According to r²SCAN, O substituting for N (site 4 of 8) in ZrTiV2N4 in R3m (12.5% O) has a unit cell dimension a of 3.032 Å, a c of 58.89 Å, a mean dopant–neighbour distance over the 6 closest atoms of 2.213 Å and a volumetric strain based on volume per atom of 1.013 %.
According to r²SCAN, ZnRhF6 in R-3 has a unit cell dimension a of 4.979 Å and a c of 13.66 Å.
According to r²SCAN, In2GaN3 in P31m has a unit cell dimension a of 5.934 Å and a c of 5.565 Å.
According to r²SCAN, Y5Ag2In in I4/mcm has a unit cell dimension a of 8.036 Å and a c of 13.50 Å.
At the PBEsol level, W_Ti in TiNi2ZnAl4 in C2/m (on 1 of 4 sublattice sites) shows a unit cell dimension a of 5.515 Å, a lattice parameter b of 5.514 Å, a c of 7.538 Å, a mean dopant–neighbour distance over the 12 closest atoms of 2.769 Å and a volumetric strain based on volume per atom of -0.829 %.
According to r2SCAN+D3(BJ), HfZrPtTe6 in P3m1 has a unit cell dimension a of 3.986 Å and a c of 19.01 Å.
At the r²SCAN level, Sr3Ga8 in C2/m shows a unit cell dimension a of 6.305 Å, a lattice parameter b of 25.78 Å and a c of 4.337 Å.
According to HSE06, Se_Be in beryllium monoxide in P42/mnm (Se doping level: 3.12%) has a unit cell dimension a of 4.672 Å, a c of 2.691 Å, a mean dopant–neighbour distance over the 4 closest atoms of 2.118 Å and a volumetric strain based on volume per atom of 3.562 %.
According to r²SCAN, W_Hf in dihafnium sulfide in P-3m1 (on 1 of 18 sublattice sites) has a unit cell dimension a of 3.422 Å, a c of 5.641 Å, a mean dopant–neighbour distance over the 3 closest atoms of 2.618 Å and a volumetric strain based on volume per atom of -1.268 %.
At the r²SCAN level, MoReS2Te2 in Imm2 shows a unit cell dimension a of 7.026 Å, a lattice parameter b of 7.350 Å, a c of 10.31 Å, a ρ_calc of 7.505 g/cc, a ⟨d_NN⟩ of 2.494 Å and a separation of the closest pair of atoms of 2.342 Å.
At the r²SCAN level, La2Pt2SbP in P3m1 shows a unit cell dimension a of 4.414 Å and a c of 8.367 Å.
According to r²SCAN, Co substituting for Pd (5-fold site) in Ca2Pd3AgSb4 in C222 (1 in 9) has a unit cell dimension a of 6.392 Å, a lattice parameter b of 6.408 Å, a c of 11.11 Å, a mean dopant–neighbour distance over the 5 closest atoms of 2.503 Å and a volumetric strain based on volume per atom of -1.395 %.
At the r²SCAN level, Sc3Ni4Ge4 in Immm shows a unit cell dimension a of 3.892 Å, a lattice parameter b of 6.572 Å and a c of 12.84 Å.
At the r²SCAN level, Si_Al (site 3 of 6) in GaAl3N3P in Cm (on 1 of 12 sublattice sites) shows a unit cell dimension a of 22.02 Å, a lattice parameter b of 3.317 Å, a c of 5.709 Å, a mean dopant–neighbour distance over the 3 closest atoms of 1.805 Å and a volumetric strain based on volume per atom of -0.252 %.
According to r²SCAN, Si substituting for Bi in Au2SnBi in P-6m2 (1 in 8) has a unit cell dimension a of 4.444 Å, a c of 5.626 Å, a mean dopant–neighbour distance over the 6 closest atoms of 2.575 Å and a volumetric strain based on volume per atom of -1.901 %.
According to r²SCAN, S_As (site 1 of 2) in InAl7P6As2 in Cm (on 1 of 4 sublattice sites) has a unit cell dimension a of 25.64 Å, a lattice parameter b of 3.926 Å, a c of 6.833 Å, a mean dopant–neighbour distance over the 4 closest atoms of 2.443 Å and a volumetric strain based on volume per atom of -1.147 %.
According to r²SCAN, Sn_V in trizinc divanadate in Cmce (on 1 of 4 sublattice sites) has a unit cell dimension a of 6.064 Å, a lattice parameter b of 11.67 Å, a c of 8.341 Å, a mean dopant–neighbour distance over the 4 closest atoms of 1.964 Å and a volumetric strain based on volume per atom of 2.537 %.
According to r²SCAN, Ge7C in Pmm2 has a unit cell dimension a of 3.815 Å, a lattice parameter b of 7.671 Å and a c of 5.397 Å.
According to r²SCAN, Bi substituting for Sn (site 2 of 3) in MgSn5Te6 in C2/m (1 in 15) has a unit cell dimension a of 7.763 Å, a lattice parameter b of 13.35 Å, a c of 7.783 Å, a mean dopant–neighbour distance over the 6 closest atoms of 3.186 Å and a volumetric strain based on volume per atom of 0.350 %.
At the r²SCAN level, FeCo4Pt6Cu in Pmm2 (remark: doubtful: the k-mesh, or the interpolation on it, may be too coarse) shows a unit cell dimension a of 2.709 Å.
According to r²SCAN, Cd2Sn2Se3Te in P4mm has a unit cell dimension a of 4.217 Å, a c of 11.93 Å, a ρ_calc of 6.470 g/cc, a ⟨d_NN⟩ of 2.858 Å and a mean nearest-neighbour (NN) distance of selenium for a coordination number of 6 of 2.976 Å.
According to HSE06, Au substituting for Ag in Cs2AgNbS4 in P-1 (1 in 4) has a unit cell dimension a of 14.48 Å, a lattice parameter b of 5.964 Å, a c of 14.48 Å, a mean dopant–neighbour distance over the 4 closest atoms of 2.526 Å and a volumetric strain based on volume per atom of -0.503 %.
According to r²SCAN, Sc6IrAg5 in C2/m has a unit cell dimension a of 4.780 Å, a lattice parameter b of 14.40 Å and a c of 6.734 Å.
According to PBEsol, Pt_Co in L21 MnCo2Al (on 1 of 16 sublattice sites) has a unit cell dimension a of 5.661 Å, a mean dopant–neighbour distance over the 8 closest atoms of 2.525 Å and a volumetric strain based on volume per atom of 1.956 %.
At the r²SCAN level, VMo2NbO8 in Cmmm (remark: not the ground state) shows a unit cell dimension a of 6.707 Å, a lattice parameter b of 6.815 Å and a c of 5.739 Å.
According to r²SCAN, B_C (4-fold site) in Ca3C3Cl2 in Cmcm (B doping level: 16.7%) has a unit cell dimension a of 3.761 Å, a lattice parameter b of 13.62 Å, a c of 11.70 Å, a mean dopant–neighbour distance over the 2 closest atoms of 1.435 Å and a volumetric strain based on volume per atom of 1.284 %.
According to PBEsol, AgCrTiS4 in I212121 has a unit cell dimension a of 7.126 Å, a lattice parameter b of 7.224 Å and a c of 10.01 Å.
At the r²SCAN level, MgHf3Pd12 in P4/mmm shows a unit cell dimension a of 3.974 Å and a c of 15.85 Å.
At the r²SCAN level, Si_B (site 6 of 6) in B6As5Sb in Pm (on 1 of 24 sublattice sites) shows a unit cell dimension a of 5.999 Å, a lattice parameter b of 3.458 Å, a c of 8.487 Å, a mean dopant–neighbour distance over the 4 closest atoms of 2.302 Å and a volumetric strain based on volume per atom of 1.893 %.
At the HSE06 level, Ca3PClBr2 in P4/mmm shows a unit cell dimension a of 5.787 Å, a c of 5.905 Å, a ρ_calc of 2.910 g/cc, a ⟨d_NN⟩ of 2.893 Å and a mean nearest-neighbour (NN) distance of bromine for a coordination number of 4 of 2.923 Å.
At the r²SCAN level, ZrMnGa5 in P4/mmm shows a unit cell dimension a of 4.086 Å and a c of 6.955 Å.
At the r²SCAN level, Ga substituting for Co in CoSn2 in I4/mcm (1 in 8) shows a unit cell dimension a of 6.399 Å, a c of 5.498 Å, a mean dopant–neighbour distance over the 10 closest atoms of 2.804 Å and a volumetric strain based on volume per atom of 4.139 %.